DFT-r2SCAN predicts that RuRhInSn in Pmmm has a Bader partial charge averaged over Ru sites of -0.61 e, a Bader partial charge averaged over Rh sites of -0.71 e, a Bader partial charge averaged over In sites of 0.70 e and a Bader partial charge averaged over Sn sites of 0.63 e.
r2SCAN+U gives Li₄Mn₃Fe₃Te₂O₁₆ in Cm, No. 8 a Bader partial charge averaged over Li sites of 0.90 e, a Bader partial charge averaged over Mn sites of 1.76 e, a Bader partial charge averaged over Fe sites of 1.75 e, a Bader partial charge averaged over Te sites of 3.35 e and a Bader partial charge averaged over O sites of -1.30 e.
DFT-r2SCAN predicts that Ti6MnSb2 in P-62m has a Bader partial charge averaged over Ti sites of 0.99 e, a Bader partial charge averaged over Mn sites of -2.28 e and a Bader partial charge averaged over Sb sites of -1.82 e.
DFT-r2SCAN gives lithium titanium osmium oxide (Li₂TiOsO₆) in R3, No. 146 a Bader partial charge averaged over Li sites of 0.91 e, a Bader partial charge averaged over Ti sites of 2.34 e, a Bader partial charge averaged over Os sites of 2.62 e and a Bader partial charge averaged over O sites of -1.13 e.
DFT-r2SCAN gives Y3AuC2 in P63/mmc a Bader partial charge averaged over Y sites of 1.79 e, a Bader partial charge averaged over Au sites of -0.95 e and a Bader partial charge averaged over C sites of -2.20 e.
DFT-r2SCAN predicts that Sr2CuAl2 in Immm has a Bader partial charge averaged over Sr sites of 1.24 e, a Bader partial charge averaged over Cu sites of -1.49 e and a Bader partial charge averaged over Al sites of -0.50 e.
r2SCAN+rVV10 predicts that palladium rhodium telluride (PdRh₃Te₈) in C2/m, No. 12 has a Bader partial charge averaged over Pd sites of -0.19 e, a Bader partial charge averaged over Rh sites of -0.21 e and a Bader partial charge averaged over Te sites of 0.10 e.
DFT-r2SCAN gives the Ca-La-Pd-Cu compound CaLaPd₂Cu₂ in P-3m1, No. 164 a Bader partial charge averaged over Ca sites of 1.41 e, a Bader partial charge averaged over La sites of 1.57 e, a Bader partial charge averaged over Pd sites of -1.08 e and a Bader partial charge averaged over Cu sites of -0.41 e.
DFT-r2SCAN gives BaAgAuGa2 in Imm2 a Bader partial charge averaged over Ba sites of 1.31 e, a Bader partial charge averaged over Ag sites of -0.28 e, a Bader partial charge averaged over Au sites of -0.93 e and a Bader partial charge averaged over Ga sites of -0.05 e.
r2SCAN+U gives CaCrF6 in Fm-3m a Bader partial charge averaged over Ca sites of 1.73 e, a Bader partial charge averaged over Cr sites of 2.38 e and a Bader partial charge averaged over F sites of -0.68 e.
DFT-r2SCAN predicts that CaSiP2 in P41212 has a Bader partial charge averaged over Ca sites of 1.47 e, a Bader partial charge averaged over Si sites of 2.08 e and a Bader partial charge averaged over P sites of -1.78 e.
DFT-r2SCAN predicts that Y2Ga3Al3(BO3)8 in P1 has a Bader partial charge averaged over Y sites of 2.32 e, a Bader partial charge averaged over Ga sites of 2.09 e, a Bader partial charge averaged over Al sites of 2.61 e, a Bader partial charge averaged over B sites of 2.43 e and a Bader partial charge averaged over O sites of -1.59 e.
r2SCAN+rVV10 predicts that La8As4PSe3 in R-3m has a Bader partial charge averaged over La sites of 1.64 e, a Bader partial charge averaged over As sites of -1.75 e, a Bader partial charge averaged over P sites of -1.81 e and a Bader partial charge averaged over Se sites of -1.42 e.
DFT-r2SCAN gives cobalt chromium sulfide (Co₂CrS₄) in Imma, No. 74 a Bader partial charge averaged over Co sites of 0.88 e, a Bader partial charge averaged over Cr sites of 1.40 e and a Bader partial charge averaged over S sites of -0.79 e.
DFT-r2SCAN predicts that MgGeP in R-3m, No. 166 has a Bader partial charge averaged over Mg sites of 1.62 e, a Bader partial charge averaged over Ge sites of 0.21 e and a Bader partial charge averaged over P sites of -1.83 e.
DFT-r2SCAN gives the Cs-Au-Ga compound CsAuGa₂ in Cmcm, No. 63 a Bader partial charge averaged over Cs sites of 0.69 e, a Bader partial charge averaged over Au sites of -1.04 e and a Bader partial charge averaged over Ga sites of 0.17 e.
DFT-r2SCAN gives CaLa2Cu in Cmcm a Bader partial charge averaged over Ca sites of 1.13 e, a Bader partial charge averaged over La sites of 0.37 e and a Bader partial charge averaged over Cu sites of -1.86 e.
DFT-r2SCAN gives yttrium silver germanide (Y₆AgGe₂) in P-62m, No. 189 a Bader partial charge averaged over Y sites of 1.26 e, a Bader partial charge averaged over Ag sites of -2.77 e and a Bader partial charge averaged over Ge sites of -2.41 e.
DFT-r2SCAN gives the Hf-Pd-Ga compound HfPdGa in P6₃/mmc, No. 194 a Bader partial charge averaged over Hf sites of 1.45 e, a Bader partial charge averaged over Pd sites of -1.21 e and a Bader partial charge averaged over Ga sites of -0.24 e.
r2SCAN+rVV10 gives C₉H₁₄EuN₃O₁₀S₃ in P-1, No. 2 a Bader partial charge averaged over N sites of -1.27 e, a Bader partial charge averaged over H sites of 0.41 e, a Bader partial charge averaged over Eu sites of 2.22 e, a Bader partial charge averaged over C sites of 0.88 e, a Bader partial charge averaged over O sites of -1.26 e and a Bader partial charge averaged over S sites of 0.20 e.
DFT-r2SCAN predicts that Pd2Se3 in Pbcn has a Bader partial charge averaged over Pd sites of 0.26 e and a Bader partial charge averaged over Se sites of -0.18 e.
r2SCAN+rVV10 gives radon tetrafluoride (RnF₄) in P2₁/c, No. 14 a Bader partial charge averaged over Rn sites of 2.52 e and a Bader partial charge averaged over F sites of -0.63 e.
r2SCAN+rVV10 gives sodium yttrium mercury chloride (NaYHgCl₆) in P-31c, No. 163 a Bader partial charge averaged over Na sites of 0.89 e, a Bader partial charge averaged over Y sites of 2.19 e, a Bader partial charge averaged over Hg sites of 0.97 e and a Bader partial charge averaged over Cl sites of -0.68 e.
DFT-r2SCAN predicts that the Mn-Ir-Ga compound Mn₃Ir₄Ga in Pmmm, No. 47 has a Bader partial charge averaged over Mn sites of 0.97 e, a Bader partial charge averaged over Ir sites of -0.93 e and a Bader partial charge averaged over Ga sites of 0.83 e.
DFT-r2SCAN gives Ti2IrPd5 in Pbam a Bader partial charge averaged over Ti sites of 1.59 e, a Bader partial charge averaged over Ir sites of -0.83 e and a Bader partial charge averaged over Pd sites of -0.47 e.
DFT-r2SCAN predicts that Cu4Au5Ga2 in C2/m has a Bader partial charge averaged over Cu sites of 0.25 e, a Bader partial charge averaged over Au sites of -0.43 e and a Bader partial charge averaged over Ga sites of 0.57 e.
DFT-r2SCAN gives silver scandium sulfide (AgSc₂S₄) in Fd-3m, No. 227 a Bader partial charge averaged over Ag sites of 0.56 e, a Bader partial charge averaged over Sc sites of 1.87 e and a Bader partial charge averaged over S sites of -1.07 e.
DFT-r2SCAN gives praseodymium iridium germanide (Pr₃Ir₄Ge₁₃) in Pm-3n, No. 223 a Bader partial charge averaged over Pr sites of 1.60 e, a Bader partial charge averaged over Ir sites of -1.11 e and a Bader partial charge averaged over Ge sites of -0.03 e.
DFT-r2SCAN predicts that Ta3RhPt2 in P4/mmm has a Bader partial charge averaged over Ta sites of 1.13 e, a Bader partial charge averaged over Rh sites of -1.06 e and a Bader partial charge averaged over Pt sites of -1.16 e.
DFT-r2SCAN gives V₂O₃(SeO₄)₂ in C2/c, No. 15 a Bader partial charge averaged over V sites of 2.33 e, a Bader partial charge averaged over Se sites of 3.01 e and a Bader partial charge averaged over O sites of -0.97 e.
DFT-r2SCAN predicts that lutetium ruthenium oxide (Lu₅Ru₂O₁₂) in C2/m, No. 12 has a Bader partial charge averaged over Lu sites of 2.22 e, a Bader partial charge averaged over Ru sites of 1.90 e and a Bader partial charge averaged over O sites of -1.24 e.
DFT-r2SCAN gives the Zr-Ti-Au compound ZrTi₂Au in Ama2, No. 40 a Bader partial charge averaged over Zr sites of 0.79 e, a Bader partial charge averaged over Ti sites of 0.84 e and a Bader partial charge averaged over Au sites of -2.46 e.